Calculations on a pair made of a sulfur dopant on an oxygen site and a carbon dopant on an oxygen site in monoclinic HfO2 (P21/c) (charge +4, at a 3-fold site of O, C1 symmetry, local vibrational mode: the 3rd highest of 3) with PBEsol at r²SCAN's lattice (remark: its lab check passed, but had no case like this; may lie within the host's longitudinal optical band) yield a harmonic wavenumber of 827 cm⁻¹.

Calculations on the gas-phase reaction WHF5 → WF4 + HF with ωB97M-V//PBE0-D3(BJ) (remark: not checked against measurements) yield an enthalpy of activation at 298 K (one step) of 137.3 kJ mol⁻¹, a Gibbs free energy of activation at 298 K and 1 bar (one step) of 134 kJ mol⁻¹, a Gibbs free energy of activation at 500 K and 1 bar (one step) of 132 kJ mol⁻¹ and a Gibbs free energy of activation at 700 K and 1 bar (one step) of 130 kJ mol⁻¹.

With rev-vdW-DF2, we obtain for CH2CHC* on Al-terminated Al3Ta(110) a shortest adsorbate-to-substrate C–Al bond distance of 1.95 Å, a shortest adsorbate-to-substrate C–Ta bond distance of 2.42 Å, a max. C-C bond length (adsorbate) of 1.50 Å and a maximum C-H bond length within the adsorbate of 1.11 Å.

With optB88-vdW//r²SCAN+rVV10, we obtain for the reaction [C2H3O2]* + MoCl5 → Cl* + [C2H3O2]MoCl4* at a full inhibitor layer of acetic acid (bound by AcOH → C2H3O2* + ½ H2; 7.2 per nm²), less one molecule per cell, on bare Pt(111) slab (1.67 nm² of surface per supercell) (remark: not checked against measurements) a saddle-point energy relative to the isolated reactants of -0.61 eV.

With CCSD(T)//ωB97X-D3(BJ), we obtain for the gas-phase dissociation SnMe(NMe2) → SnMe + NMe2 (remark: not checked against measurements) a ΔE_diss(0 K) of 2.82 eV.

With PBEsol + Boltzmann transport with a constant mean free path, we obtain for Zn5Y (P6/mmm) (cell and coordinates from the r²SCAN meta-GGA) (remark: the same calculation in r2SCAN missed its lab check) an effective carrier density derived from the magnitude of the averaged Hall coefficient at 295 K of 2.87 ×10²² cm⁻³ and a μ_Hall/ℓ (T = 295 K, MFP ℓ in nm) of 1.55 cm2/V·s.

With LDA, we obtain for BaTiO3 with the perovskite structure ((001) film clamped to the lattice of SrMoO3, space group Cm, pseudocubic axes a ≤ b) (remark: the same calculation in PBEsol on the r2SCAN+rVV10 structure missed its lab check) an aa component of the electronic dielectric tensor of 6.50, an ion-clamped dielectric constant along b of 6.50 and an ε∞ (E ∥ c) of 6.00.

Calculations on Si-C bond breaking by aqueous F⁻ etchant on SiC or SiCO (both represented by the Si(OH)3-CH2CH2SiH3 cluster) (with 3 extra explicit water molecules and 1 M etchant, via an associative route) with ωB97M-V/C-PCM//B3LYP-D4 (remark: this method missed its lab check; the change with temperature is unreliable) yield a log10 of the per-bond transition state theory rate in s⁻¹ at 80 °C in 1 M etchant of -12.8.

Calculations on a Sn atom (bonded to 4 O at 2.13 to 2.23 Å and 1 Al at 2.96 Å; 1.9 Å into the SnO from the interface) in a stack of amorphous Al2O3 on SnO(001) with HSE06 ΔSCF on HSE06+D3(BJ) geometries (remark: atoms' shifts narrowly missed their lab check; one small model of the interface) yield a Sn 3d BE shift (reference: mean peak position inside the SnO) of -0.04 eV.

Calculations on gaseous SiH3(OCH2CF3) (name: (2,2,2-trifluoroethoxy)silane) with binary-encounter-Bethe (BEB) theory on Hartree-Fock orbitals with an ωB97M-V threshold (remark: not checked against measurements) yield a Maxwellian-averaged ionization rate coefficient at an electron temperature of 2 eV of 8.5e-17 m³/s, a Maxwellian-averaged ionization rate coefficient at an electron temperature of 3 eV of 9.3e-16 m³/s, a Maxwellian-averaged ionization rate coefficient at an electron temperature of 5 eV of 8.1e-15 m³/s and a Maxwellian-averaged ionization rate coefficient at an electron temperature of 10 eV of 5.5e-14 m³/s.

Calculations on an isolated pair of neutral Cu and Nb atoms (lowest electronic state found, relative to the separate atoms) with scalar-relativistic LDA (remark: not checked against measurements) yield an E_int at R = 0.3 Å of 7658.4 eV, an E_int at R = 0.35 Å of 5136.3 eV, an E_int at R = 0.4 Å of 3571.4 eV, an E_int at R = 0.45 Å of 2538.8 eV, an E_int at R = 0.5 Å of 1857.6 eV and an E_int at R = 0.6 Å of 1020.4 eV.

With ωB97M-V//ωB97X-D3(BJ), we obtain for the gas-phase dissociative ionization e⁻ + CHFI2 → CFI2 + H⁺ + 2 e⁻ a thermodynamic threshold energy at 0 K of 17.48 eV.

With r²SCAN on r²SCAN+rVV10 geometries, we obtain for the reaction Ta-O + NH3 → Ta-NH2 + H-O of one molecule with one Ta-O bond in amorphous-phase Ta2O5 (one scissile bond of 2.04 Å selected for a low-lying transition state, with 6 O around the target Ta and 2 Ta around the leaving O, whose other bond is at 159° to it) (remark: the same calculation in r2SCAN+rVV10 missed its lab check on reaction energies; a learned potential made the glass; other bonds change too; the search is unsure in glasses with a metal; the attacked bond doesn't fully break; includes a lasting rearrangement of the glass) a ΔE_rxn (vs. free molecule + empty glass, negative = favourable) of 0.08 eV.

With r²SCAN with a full core hole, we obtain for an O atom (neighbours Zn at 1.93 Å (which has 5 O), In at 2.16 Å (6 O), In at 2.22 Å (6 O), In at 2.41 Å (6 O)) in amorphous oxide with a metal composition of In:Ga:Zn = 5:1:6 (undefected host, quenched structure no. 4, broadening width 1 eV, energies corrected to reproduce the experimental peak in ZnO) (remark: such values missed their lab check; a learned potential made the glass) an oxygen K-edge XAS onset (0.25 Mb cross-section threshold) of 531.60 eV, a centre of gravity of the oxygen K-edge X-ray absorption spectrum over 528–548 eV of 538.28 eV, a photon energy of the 1st of 2 absorption maxima at the oxygen K edge of 533.6 eV and an O K-edge absorption peak energy (2nd of 2 peaks) of 538.4 eV.

Calculations on the band of the bend of OH bonded to Si (the highest in wavenumber of 4 such; one mode per cell) at the reacting site before the step O-H* + HfCl4 → O-HfCl3* + HCl on amorphous SiO2 with 4.1 OH per nm² (1.5 nm² cell) with rev-vdW-DF2 (remark: such values missed their lab check in r2SCAN+rVV10; one small patch, and a learned potential made the glass) yield a harmonic wavenumber of 1076 cm⁻¹.

With r²SCAN+rVV10, we obtain for polar orthorhombic Hf0.5Zr0.5O2 (space group 29) with a cation-site Ti fraction of 6.25% (ε_biax = 0%, (111) film, one Hf15Zr15Ti2O64 SQS, monodomain, axes: 1 long, 3 along P (P = 0 in fluorite)) an e33^clamped-ion of 0.65 C/m², an ionic contribution to the piezoelectric coefficient e33 of -2.48 C/m² and a frozen-ion elastic constant C33 of 440 GPa.

Calculations on the gas-phase dissociation Mg(OH)2 → Mg(OH) + OH with CCSD(T)//ωB97X-D3(BJ) (remark: not checked against measurements) yield a ΔE_diss(0 K) of 4.74 eV.

With HSE06-D3//r²SCAN+rVV10, we obtain for CH2 adsorbed on hydroxylated monoclinic ZrO2(-111), with 4.5 bridging OH per nm² (coverage 0.75 per nm², intact) (remark: not checked against measurements) an adsorption energy, defined as E(adsorbate/surface) − E(surface) − E(free adsorbate) of -2.78 eV.

Calculations on HCl adsorbed on bare bixbyite Y2O3(111) (coverage 0.52 per nm², intact) with rev-vdW-DF2//r²SCAN+rVV10 (remark: not checked against measurements; at best metastable, as a reacted form is lower in r2SCAN+rVV10) yield an adsorption energy, defined as E(adsorbate/surface) − E(surface) − E(free adsorbate) of -0.37 eV.

With B2GP-PLYP-D3(BJ)//ωB97X-D3(BJ), we obtain for gaseous ZnH(OSiMe3) (name: hydrido(trimethylsiloxo)zinc) (remark: not checked against measurements) an IE_v of 9.91 eV, an adiabatic ionization potential of 8.84 eV, an adiabatic electron affinity of -0.04 eV and an anion VDE of 1.22 eV.

Calculations on the gas-phase reaction HfCpCl3 + Si(O)(OSiH3)2 → Hf(OSiCl(OSiH3)2)CpCl2 (second reactant: a molecular model of a silanone, which is an Si=O; surface modeled: silica) with r²SCAN-D4//ωB97X-D3(BJ) (remark: not checked against measurements) yield a reaction enthalpy ΔHr (298 K) of -288.8 kJ mol⁻¹.

Calculations on interstitial O in wurtzite ZnO (P63mc) (charge +1, spin 1/2, about C1 symmetry, nucleus: O with 4 Zn at 1.93 to 1.98 Å, 2.86 Å from the atom with the most spin) with r²SCAN on HSE06 geometries yield an electric quadrupole interaction constant eQV_zz/h of O-17 of -0.83 MHz and a net spin within the atom's Voronoi cell of 0.028 electrons.

Calculations on oxygen vacancy in amorphous InGaZnO4 (cooling rate 270 K/ps) with r2SCAN (remark: a learned potential made the glass; not checked against measurements) yield a standard deviation across sites of the minimum activation energy for a single vacancy jump, in the +2 charge state of 0.30 eV.

With r²SCAN+rVV10//rev-vdW-DF2, we obtain for the reaction CH3C(C)CH2* + O* → CH3C(C)CH* + OH* on the Ru(0001) surface (remark: not checked against measurements) an energy of reaction with all species adsorbed separately of 0.54 eV.

Calculations on ZnEt2 adsorbed on bare C54-TiSi2(001) (molecular adsorbate, areal density 0.64 nm⁻²) with rev-vdW-DF2 (remark: the thin slab distorts; the surface is metastable, as it has a lower form) yield a shortest Zn(adsorbate)-Ti(surface) bond length of 2.79 Å.

Calculations on the P_Al defect 4.2 Å beneath the Al/Ru-terminated (110) surface of RuAl with BEEF-vdW on rescaled rev-vdW-DF2 geometries (remark: the same calculation in rev-vdW-DF2 missed its lab check on pure metals) yield a substitutional incorporation energy (P source: gaseous PH3 minus 3/2 H2, Al sink: crystalline Al) of -0.21 eV.

With optB88-vdW//rev-vdW-DF2, we obtain for Al(CH3)ClI* dissociation into AlClI* and CH3* on the Al-terminated θ-CuAl2(001) surface (remark: this method puts whole depositions too far uphill) an energy of reaction with all species adsorbed separately of 0.19 eV.

Calculations on a calcium dopant on a silicon site in 4H-SiC (P63mc) (polytype 4H, cubic (k) Si site, charge state -2, N_def = 1E20 cm^-3, carrier scattering of phonons omitted) with r²SCAN + T-matrix and Boltzmann transport (remark: this method missed its lab check on dopants that give free carriers; the defect's scattering is probably a little low) yield a mode-averaged phonon-defect scattering rate at ν = 2 THz of 0.56 ns⁻¹, a mode-averaged phonon-defect scattering rate at ν = 3 THz of 4.3 ns⁻¹, a mode-averaged phonon-defect scattering rate at ν = 4 THz of 42 ns⁻¹, a mode-averaged phonon-defect scattering rate at ν = 6 THz of 190 ns⁻¹, a mode-averaged phonon-defect scattering rate at ν = 8 THz of 100 ns⁻¹ and a mode-averaged phonon-defect scattering rate at ν = 12 THz of 83 ns⁻¹.

With RPBE//rev-vdW-DF2, we obtain for decomposition of surface-bound CH2C(CH)CH2 to CH2C(CH)CH* and H* on Ru/Si-terminated CsCl-type RuSi (110) a barrier height from the adsorbed reactant to the transition state of 1.08 eV.

With ωB97M-V//ωB97X-D3(BJ), we obtain for the gas-phase dissociation SiClI → SiI + Cl (remark: not checked against measurements) a ΔE_diss(0 K) of 4.40 eV.

With ωB97M-V/SMD//B3LYP-D4 with no outer waters, we obtain for the aqueous conversion of [WOF3(H2O)2] (distorted octahedral, doublet) to [WOF3(H2O)] (square pyramidal, doublet) (balanced by liquid water) (remark: not checked against measurements) a ΔG°(25 °C) of 18.7 kJ mol⁻¹.

With DD-PBE0 on HSE06 geometries, we obtain for Au on Si's site in diamond cubic Si (Fd-3m) (charge +1, spin 1, about Cs symmetry, nucleus: Si with 4 Si at 2.35 to 2.36 Å, 5.94 Å from the atom with the most spin, mean of 2 alike) (remark: the ground state is unsure; the isotropic part lacks core polarization) a ²⁹Si isotropic hyperfine coupling constant of -8.36 MHz and a ²⁹Si dipolar hyperfine coupling T (A∥ = a_iso + 2T) of -2.32 MHz.